First-principles data

monoclinic RuAsP (P2<sub>1</sub>/c, monoclinic) was studied in HSE06, where its calculated least direct gap equals 1.66 eV.
cubic SrGe<sub>3</sub> (Pm-3m, cubic) was studied in PBEsol, where its density equals 5.95 g/cm³ and its states at Fermi level equals 0.17 per eV per atom.
Within r2SCAN+rVV10, Sr2InGe (Amm2) is found to have a highest plasma frequency of any direction of 3.54 eV and a difference between the highest and the lowest plasma frequency of 2.75 eV.
orthorhombic InHg<sub>2</sub>Mg<sub>3</sub> (Pmma, orthorhombic) was studied in PBEsol, where its formation energy equals -0.23 eV per atom.